First-principles data

| formula | symmetry | system | functional | remark | substitution energy [eV] |
|---|---|---|---|---|---|
| rhombohedral MnSe | R-3m, #166 | point defect Cl_Se, site fraction 1/14 | rSCAN | doubtful: it includes the strain energy of another functional's geometry | 0.7 |
| monoclinic WSeTe | Cm, #8 | point defect Nb_W (next to 1 Se and 5 Te), site fraction 1/8 | PBE+D3(BJ) | - | -0.8 |
| rhombohedral Sn2GeSi | R3m, #160 | point defect In_Sn (next to 1 Ge and 3 Si), site fraction 1/14 | GGA-PBEsol | doubtful | 0.3 |
| rhombohedral In4Al4P4Sb3As | R3m, #160 | point defect Mg_In (next to 3 P and 1 Sb), site fraction 1/8 | PET-OMat-S (machine-learned potential) | - | -0.2 |
| rutile RuO2 | - | point defect N_O, site fraction 1/16 | LDA | doubtful: it includes the strain energy of another functional's geometry | 2.2 |
| In | Fm-3m | Sb substituting for In, 1 in 27 | PET-OMat-S (machine-learned potential) | - | -0.1 |
| monoclinic HfAl3 | C2/m, #12 | point defect Zr_Hf, site fraction 1/8 | GGA-PBEsol | - | -0.4 |
| NaCuAs | P63/mmc | Ti substituting for Na, 1 in 8 | GGA-PBE | doubtful | -0.7 |
| triclinic HfZrTi2Si4 | P-1, #2 | point defect Ge_Si (next to 1 Hf, 2 Si, 4 Ti and 2 Zr), site fraction 1/16 | GGA-PBEsol | - | 0.3 |
| monoclinic TaNb3P4 | C2, #5 | point defect Pb_P (site 3 of 3), site fraction 1/16 | MACE-MPA-0 (machine-learned potential) | - | 4.2 |
| GeSc2Se2Te2 | R3m | Br substituting for Se (3-fold site), 1 in 8 | LDA | doubtful: it includes the strain energy of another functional's geometry | -0.6 |
| trigonal Ta6C2N | P312, #149 | point defect O_C (site 1 of 2), site fraction 1/6 | SevenNet-0 (machine-learned potential) | - | -0.3 |
| cubic Si3As4 | P-43m, #215 | point defect Sn_As, site fraction 1/16 | PW91 | doubtful: it includes the strain energy of another functional's geometry | 0.9 |
| 3R-AgInO2 | - | point defect P_O, site fraction 1/14 | GGA-PBEsol | - | 4.4 |
| orthorhombic TaNb3O8 | Cmmm, #65 | point defect Cl_O (site 2 of 3), site fraction 1/16 | GGA-PBEsol | doubtful: it includes the strain energy of another functional's geometry | 2.7 |
| Ge2SbAlTe5 | P3m1 | Cd substituting for Al, 1 in 4 | rVV10 | - | 0.4 |